Simulation summary

RuSbS in P2$_{1}$/c by r2SCAN -> mean distance from the Ru site to its 3 nearest neighbours 2.358 Å